formula, space group, system, theory, remark, result
monoclinic indium gallium zinc oxide (InGaZnO4), #10, "silicon-on-gallium substitution paired with a zinc-on-gallium antisite defect, cation-ordered structure, total magnetic moment 1 μB for q = +1 and 0 μB for q = 0", HSE06, -, mass-weighted displacement ΔQ between the charge states (+1/0) 2.86 amu^½ Å; largest displacement of an atom between the charge states (+1/0) 0.15 Å
fluorinated m-HfO2(-111) at a coverage of 18.3 F atoms nm⁻², -, "surface F atom (bonded to 2 Hf; 0.3 Å below the adsorbate-free surface's top heavy atom; one of 2 alike) beside intact adsorbed TaCl5, areal coverage of 0.76 per square nanometer", r2SCAN on r2SCAN+rVV10 geometries, "the surface is metastable, as it has a lower form; partly dissociated, with a bond stretched by over 18%; a bond of the surface opens", "Bader charge of F (ground state) -0.71 e; Bader charge of F (with the core hole, counting its charge) 0.00 e; range of the initial-state F 1s shifts over the like atoms (highest less lowest) 0.29 eV"
pristine Al(111), -, "ordered monolayer of the carboxylic acid C11H5F17O2 (R-COOH → RCOO* + ½ H2, R = 1H,1H,2H,2H-perfluorodecyl), packing density 2.42 molecules/nm², 1 per supercell", rev-vdW-DF2, not checked against measurements; a thicker slab binds a little more weakly, "reaction energy per molecule (from the uncoated surface and the gas, negative if favourable) -2.37 eV; reaction energy per area (from the uncoated surface and the gas, negative if favourable) -5.7 eV/nm²"
6L WSe2 with AbA/CaC/BcB/CaC/AbA/BcB stacking, -, "atomic planes listed from the bottom, A/B/C for anions and a/b/c for cations", HSE06 on r2SCAN+rVV10 geometries, not checked against measurements, theoretical band gap 1.60 eV
an interstitial O2 molecule in amorphous Ga-Zn oxide (Ga:Zn = 1:1), -, "at a site beside a void where it rests at charge 0 as a triplet O2 molecule, with O bonded to Zn at 2.36 Å, and O bonded to no metal", DD-PBE0, "a learned potential made the glass; not checked against measurements, and a related check on crystals missed; one site in one model", effective correlation energy U 0.26 eV
β-gallia, #12, "calcium-on-gallium substitution paired with a missing gallium atom, on the 4-fold O-coordinated Ga site (mean Ga–O 1.84 Å) and the 6-fold O-coordinated Ga site (mean Ga–O 2.00 Å), magnetic moment 2 μB in the +2 charge state and 1 μB in the +1 state, metastable configuration for charges +2 and +1", r²SCAN, one charge is never the lowest (negative U); the same atoms are lower as another defect; may be a broken-symmetry spin state; one charge would lose its carrier to a band; this method missed its lab check, transition level above valence band (+2/+1) -0.35 eV; transition level below conduction band (+2/+1) 3.37 eV
F2 on GaN(0001) where each top Ga atom carries either NH2 (three in four) or NH3 (one in four), -, "coverage 0.95 per nm², reacted: split into F (unbound) and F (on Ga), 1 F-F bond opened", rev-vdW-DF2//r2SCAN+rVV10, not checked against measurements; the slab has an unscreened polarization field; other products may be lower, reactive adsorption energy from the gas (negative if exothermic) -5.20 eV
amorphous indium zinc oxide with an atomic In:Zn ratio of 1:3, -, "In atom (bonded to 4 O and 1 H; to 5 O without the defect; 1.87 Å from the defect) at an O vacancy holding two H (charge 0; as two H on metals; the missing O was bonded to 3 In and 1 Zn; nearest metals In at 1.7 Å, Zn at 2.3 Å, In at 2.4 Å, In at 2.7 Å and In at 3.6 Å)", HSE06 on r2SCAN geometries, "such values missed their lab check, which had only other elements; a learned potential made the glass; the sign means little, as η is near 1", quadrupole coupling C_Q of ¹¹⁵In -258 MHz
Mo, Im-3m, "randomly placed Cl atoms on Mo sites, 12.0 per 100 lattice sites, atoms at rest, averaged over directions", r2SCAN + Kubo-Greenwood on PBEsol geometries, many defects may have changed form on relaxing, residual resistivity 92.7 μΩ cm; residual resistivity per defect concentration 7.7 μΩ cm per % of sites
dissociation of adsorbed HCl into adsorbed Cl and H on Si-terminated PtSi(011) (lattice axes ordered b < a < c) precovered with 7.6 Pt per nm², -, 1.58 nm² surface supercell, r2SCAN+rVV10//rev-vdW-DF2, the same calculation in rev-vdW-DF2 missed its lab check on clean surfaces' barriers; an adsorbed state may be short-lived; the layer has a lower arrangement that the search missed; the saddle has no imaginary mode on a rigid slab, activation barrier from the adsorbed reactant 0.10 eV
a bilayer of GaSe-type GaInS2 (S-Ga-In-S from the bottom) on ZrS2 in AbC BccB stacking, -, "sites lettered from the bottom, anions in capitals, strained to a common lattice", optB86b-vdW, not checked against measurements, valence band maximum relative to the vacuum above -6.686 eV; conduction band minimum relative to the vacuum above -5.775 eV
"single oxygen vacancy flanked by 2 N that substitute for 2 O, near the interface of amorphous Al2O3 on amorphous InGaZnO4", -, "d_int = 0.2 Å (in a-InGaZnO4, from interface #1)", TASK, one site in one model; shallow levels aren't counted; involves a charge at which two N have bonded as N2 or its anion; the defect moves or rebonds away from this site; includes a wider rearrangement of the stack; its depth differs with its charge, stable charge with the Fermi level at the VBM of amorphous InGaZnO4 6 e
fluorinated bixbyite Y2O3(111) slab with 3.1 bridge-site F atoms per nm² of surface, -, "O atom (in ClMoO2; bonded to Mo, and to Y of the surface) of reacted MoO2Cl2 (split into ClMoO2 (on O and Y) and Cl (on Y)), areal coverage of 0.52 per square nanometer", r2SCAN ΔSCF on r2SCAN+rVV10 geometries, "its lab check passed, but had no case like this; other products may be lower; less sure, as electrons probably drifted into a level that the hole pulls down", "core-level O 1s binding energy (from the vacuum level of the adsorbate-free surface, calibrated to one measured line) 536.35 eV; core-level O 1s binding-energy shift (relative to the substrate's own line) 2.37 eV; final-state (screening) part of the O 1s shift (relative to the substrate's own line) -0.06 eV"
bixbyite indium sesquioxide, -, "hafnium-on-indium substitution paired with the fluorine interstitial, charge +1, spin 1/2, on the In site with 6 O at a mean 2.19 Å, about C1 symmetry, nucleus: In with 6 O at 2.11 to 2.24 Å, 4.61 Å from the atom with the most spin", HSE06, "a lower, rearranged state exists; the isotropic part lacks core polarization", principal ¹¹⁵In hyperfine value (smallest in size) -22.5 MHz; principal ¹¹⁵In hyperfine value (middle in size) -26.2 MHz; principal ¹¹⁵In hyperfine value (largest in size) -26.4 MHz
(100) surface of β-ZrF4, -, "ligand transfer F* + B(CH3)3 → CH3* + BF(CH3)2, which hands CH3 to a top Zr atom (originally bonded to 6 F), surface unit cell of 1.54 nm²", ωB97M-V//r2SCAN+rVV10, r2SCAN+rVV10 missed its lab check on barriers; a lower path may exist, "activation barrier (from the adsorbed state) 0.47 eV; transition-state energy (relative to the separated reactants) 0.13 eV; reverse barrier (from the adsorbed products) 0.25 eV; overall barrier (largest rise from any state to a later one, desorption included) 1.09 eV"
amorphous oxide with a metal composition of In:Ga:Zn = 1:2:1, -, "O atom (bonded to 1 In, 1 Ga and 1 Zn at 1.83 to 2.14 Å), quenched sample no. 5, free of defects", r²SCAN, such values missed their lab check; a learned potential made the glass, quadrupole coupling C_Q of ¹⁷O 2.82 MHz; field-gradient asymmetry η 0.27
amorphous In-Zn oxide (In:Zn = 2:1), -, "Zn atom (bonded to 4 O; 2.82 Å from the defect) at interstitial H (charge +1; as a hydroxyl; nearest metals In at 2.6 Å, In at 2.6 Å, In at 2.6 Å, In at 2.7 Å and Zn at 2.8 Å)", HSE06 on r2SCAN geometries, such values missed their lab check; a learned potential made the glass; includes a lasting rearrangement of the glass, quadrupole coupling C_Q of ⁶⁷Zn -12.0 MHz
4H-carborundum, -, "nickel interstitial, 4H, Q = +1, 1 unpaired e⁻, carrier–phonon scattering omitted, trace/3 of the tensor", HSE06 (partly with r2SCAN force constants) + T-matrix and Boltzmann transport, "the same calculation in r2SCAN missed its lab check on dopants that give free carriers; the defect's scattering is probably a little low; leaves out scattering by the defect's spin or reorientation; rough, as its electronic state depends on the k-points", lattice thermal conductivity at 300 K (1e17 defects/cm³) 468 W/(m K); lattice thermal conductivity at 300 K (1e18 defects/cm³) 443 W/(m K); lattice thermal conductivity at 300 K (1e19 defects/cm³) 338 W/(m K); lattice thermal conductivity at 300 K (1e20 defects/cm³) 174 W/(m K)
amorphous gallium zinc oxide with an atomic Ga:Zn ratio of 1:5, -, "O atom (bonded to 4 Zn; 3.33 Å from the defect) at an O vacancy (charge 0; the missing O was bonded to 4 Zn; nearest metals Zn at 1.3 Å, Zn at 1.7 Å, Zn at 1.8 Å, Zn at 2.9 Å and Zn at 3.5 Å)", r²SCAN, not checked against measurements; a learned potential made the glass; with the core hole its sign may differ, initial-state O 1s binding-energy shift (relative to its element's mean in the defect-free film) -0.04 eV; initial-state O 1s binding-energy shift (relative to the same atom without the defect) -0.09 eV
c-boron nitride, -, "missing boron atom paired with the hydrogen interstitial, charge +1, spin 3/2, about C3v symmetry, nucleus: N with 3 B at 1.53 Å, with the most spin, mean of 3 alike", DD-PBE0 on HSE06 geometries, a state with opposed spins is lower; not HSE06's ground state, isotropic ¹⁴N hyperfine coupling a 11.6 MHz; axial ¹⁴N hyperfine coupling b (A∥ = a + 2b) 12.2 MHz; quadrupole coupling eQVzz/h of ¹⁴N 3.30 MHz; net spin on the atom (in its Voronoi cell) 0.684 electrons
SiH3Cl(ad) → SiH3(ad) + Cl(ad) on Ni/Si-terminated NiSi(111) precovered with PF3 at 2.6 × 10¹⁴ cm⁻², -, 1.16 nm² surface supercell, optB88-vdW//rev-vdW-DF2, not checked against measurements; an adsorbed state may be short-lived, reaction energy (each species adsorbed separately) -1.39 eV
molybdenum(IV) sulfide (MoS2), -, "knocked-on sulfur atom, 2H polytype (3 Mo neighbours), 150-atom box at 0 K on the r2SCAN+rVV10 lattice, knock-on velocity parallel to [-0.18 -0.82 1 0.12], 50° from head-on at a bonded neighbour, clearing the Mo atom 3.9 Å ahead by 0.8 Å", r2SCAN molecular dynamics, not checked against measurements; from the kinematics of one head-on collision with a free atom, minimum H ion energy to give the threshold recoil (for any lasting damage) 200 eV; minimum He ion energy to give the threshold recoil (for any lasting damage) 60.0 eV; minimum B ion energy to give the threshold recoil (for any lasting damage) 31.4 eV; minimum F ion energy to give the threshold recoil (for any lasting damage) 25.4 eV; minimum Ar ion energy to give the threshold recoil (for any lasting damage) 24.0 eV; minimum As ion energy to give the threshold recoil (for any lasting damage) 28.2 eV
a single Ta adatom at a B step (with a triangular microfacet) of Rh(111), -, -, PBEsol, "the same calculation in r2SCAN+rVV10 missed its lab check on metal adatoms; the adatom is metastable, as it's lower once it enters or rearranges the surface", "adsorption energy at the step's foot, from the free atom (negative if bound) -9.688 eV"
the reaction CH2CHC* → CHCHC* + H* on Ir(100), -, -, optB88-vdW//rev-vdW-DF2, not checked against measurements, reaction energy (each species adsorbed separately) -0.14 eV
As on Ga's site with added H near the interface of Al2O3 on cation-terminated In0.5Ga0.5As(001), -, "depth 3.1 Å in In0.5Ga0.5As from interface 1, upper cation-terminated In0.5Ga0.5As(001)/Al2O3 interface", HSE06, one site in one model; one charge is only metastable; its depth differs with its charge; this method missed its lab check, transition level above valence band of In0.5Ga0.5As (0/-1) 0.74 eV
near-interface hydrogen interstitial in HfO2/SiO2/strained Si0.75Ge0.25(001) (lattice-matched in plane to Si), -, "0.0 Å into the Si0.75Ge0.25 from interface 1, the upper (001) face of Si0.75Ge0.25 against SiO2, bonded to 1 Ge + 1 Si at charge +1, bonded to 1 Si at charge -1", HSE06, one site in one model, "net spin moment (charge state +1) 0.00 μB; length of the H atom's shortest bond, to Si (charge state +1) 1.591 Å; intrinsic atomic orbital (IAO) charge of the H atom (charge state +1) -0.15 e"
cubic scandium(III) oxide, #206, "nitrogen-on-oxygen substitution paired with a nitrogen-on-oxygen substitution, most stable configuration of each charge state", r²SCAN, not checked against measurements, transition level above valence band (+3/+2) 0.96 eV; pressure coefficient of the transition level's height above the valence band (+3/+2) -32 meV/GPa; pressure coefficient of the transition level's depth below the conduction band (+3/+2) 40 meV/GPa
"surface of dried amorphous SiO2, with exposed Si atoms under strain and 1.4 free OH per square nanometre", -, "C atom (in C4H10N; bonded to 2 H, N and C; one of 2 alike) of reacted SiH2(NEt2)2 (split into C4H12NSi (on O) and C4H10N (on Si)), areal coverage of 0.69 per square nanometer", HSE06 ΔSCF on r2SCAN+rVV10 geometries, "not checked against measurements; one small patch, and a learned potential made the glass; the surface is metastable, as it has a lower form; other products may be lower", "core-level C 1s binding-energy shift (relative to C bonded to 2 H, N and C in gaseous SiH2(NEt2)2) 0.06 eV"
MgO, Fm-3m, "Os on Mg's site, net spin 1 μB at charge +1 and 0 μB at charge 0", r²SCAN, -, mass-weighted displacement ΔQ between the charge states (+1/0) 1.04 amu^½ Å; largest displacement of an atom between the charge states (+1/0) 0.09 Å
α-aluminium oxide, #167, "beryllium-on-aluminum substitution, charge +2, spin 3/2, about C3 symmetry, nucleus: O with 4 Al at 1.87 to 2.03 Å, 2.47 Å from the atom with the most spin, mean of 3 alike", HSE06, -, principal ¹⁷O hyperfine value (smallest in size) 1.46 MHz; principal ¹⁷O hyperfine value (middle in size) 1.55 MHz; principal ¹⁷O hyperfine value (largest in size) -23.2 MHz; core-polarization part of the isotropic ¹⁷O hyperfine coupling 6.84 MHz
V_Ga + H near the Si3N4/Al0.25Ga0.75N interface (polar faces), -, depth 3.2 Å in Al0.25Ga0.75N from interface 1 between metal-polar (0001) Al0.25Ga0.75N and Si3N4, r²SCAN, one site in one model; one charge is only metastable; a broken-symmetry spin state; the same calculation in HSE06 missed its lab check, transition level above valence band of Al0.25Ga0.75N (+1/0) -1.20 eV
clean (100) surface of Si0.5Ge0.5 with a p(2×2) arrangement of buckled dimers, -, "one impact of a neutral 15 eV Ar atom, incident along the normal, aimed at a point 0.1 Å from the highest atom, which is Ge, on a line that passes 0.09 Å from Ge at the top and 1.84 Å from Ge 1.7 Å below the top, slab at 0 K", r2SCAN+rVV10 on r2SCAN geometries, "not checked against measurements; the slab is thin for this impact; not converged with the k-mesh; one trajectory, not a mean", "lasting energy change (of the relaxed slab and whatever left it, at rest, over the untouched slab and the free projectile) 3.85 eV"